Within r2SCAN+rVV10, YSr4Se5 (I4/m) is found to have an interband ε2 (3 eV) of 0.18 and an interband ε2 (5 eV) of 5.7.

InSc2Se4 (Cmcm) was studied in DFT (r2SCAN), where its interband ε2 (3 eV) equals 13 and its interband ε2 (5 eV) equals 8.4.

Rh3Ti5 (Im-3m) was studied in DFT (r2SCAN), where its interband ε2 (3 eV) equals 13 and its interband ε2 (5 eV) equals 12.

Within DFT (r2SCAN), ordered ZrAs0.75P0.25 (P-3m1) is found to have an interband ε2 (3 eV) of 13 and an interband ε2 (5 eV) of 9.3.

Ni5GeB2 (I4/mcm) was studied in DFT (r2SCAN), where its interband ε2 (3 eV) equals 9.0 and its interband ε2 (5 eV) equals 8.5.

ScPd8Sb2 (C2/m) was studied in DFT (r2SCAN), where its interband ε2 (3 eV) equals 14 and its interband ε2 (5 eV) equals 7.2.

Pd5LaCaSb2 (P4/mmm) was studied in DFT (r2SCAN), where its interband ε2 (0.5 eV) equals 48, its interband ε2 (0.75 eV) equals 38, its interband ε2 (1 eV) equals 39, its interband ε2 (1.25 eV) equals 33, its interband ε2 (1.5 eV) equals 20 and its interband ε2 (2 eV) equals 13.

Within DFT (r2SCAN), Tc2LaC2 (Fddd) is found to have an interband ε2 (0.5 eV) of 48, an interband ε2 (0.75 eV) of 26, an interband ε2 (1 eV) of 29, an interband ε2 (1.25 eV) of 28, an interband ε2 (1.5 eV) of 24 and an interband ε2 (2 eV) of 21.

Zn2Ni2La3 (C2/m) was studied in DFT (r2SCAN), where its interband ε2 (3 eV) equals 10 and its interband ε2 (5 eV) equals 5.1.

ZrNiZnIn (F-43m) was studied in DFT (r2SCAN), where its interband ε2 (0.5 eV) equals 0.44, its interband ε2 (0.75 eV) equals 2.1, its interband ε2 (1 eV) equals 14, its interband ε2 (1.25 eV) equals 25, its interband ε2 (1.5 eV) equals 27 and its interband ε2 (2 eV) equals 14.

Within r2SCAN+rVV10, CrTeS (P3m1) is found to have an interband ε2 (3 eV) of 8.3 and an interband ε2 (5 eV) of 5.7.

Within DFT (r2SCAN), GaCaBa (P4/nmm) is found to have an interband ε2 (0.5 eV) of 23, an interband ε2 (0.75 eV) of 12, an interband ε2 (1 eV) of 11, an interband ε2 (1.25 eV) of 16, an interband ε2 (1.5 eV) of 21 and an interband ε2 (2 eV) of 15.